Computed values

Within r2SCAN+rVV10, a surface O atom (bonded to Ta, and to Zr of the adsorbate; accepting an H bond from O; 1.2 Å below the adsorbate-free surface's top heavy atom) beside the adsorbed product of the step O-H* + Zr(NMe2)4 → O-Zr(NMe2)3* + HNMe2 on a-Ta₂O₅ with OH coverage of 4.7 nm⁻² (adsorbate coverage of 0.79 per nm²) (remark: one small patch, and a learned potential made the glass; the surface is metastable, as it has a lower form; the product may have lower forms) is found to have a bond length O-Ta of 1.93 Å, a bond length O-Zr (to the adsorbate) of 1.99 Å and a hydrogen-bond length from H to its acceptor (accepted from O) of 2.10 Å.